Within r²SCAN+rVV10, Ba2 Cs1 I5 (No. 71) is found to have an electron DOS mass m_de of 0.76 m_0, an effective density of states for electrons at T = 300 K of 1.7e+19 cm⁻³, an energy of the next conduction band above the lowest one of 0.37 eV, an effective mass of holes of 8.6 m_0, a density-of-states mass m_d* for holes of 8.8 m_0 and a valence band effective density of states N_v at 300 K of 6.5e+20 cm⁻³.